Computed values

ZrSiO4 in I41/amd, W on Si's site / HSE06 (remark: spin-orbit coupling matters here, and is left out; less sure for a partly filled d or f shell; the host's gap may be too narrow) / (+/2+) double donor level above the valence band 3.47 eV / (+/2+) double donor level below the conduction band 2.99 eV / (0/+) donor level above the valence band 4.36 eV / (0/+) donor level below the conduction band 2.10 eV / (-/0) acceptor level above the valence band 5.43 eV / (-/0) acceptor level below the conduction band 1.02 eV
diamond (C), substitutional Pd dopant, in its lowest form at each charge / DD-r²SCAN (remark: the spin is unsure) / (-/0) acceptor level above the valence band 3.60 eV / dε(0/-1)/dP, referenced to the VBM 5 meV/GPa / d(E$_C$ − E$_T$)/dp, 0/-1 level 1 meV/GPa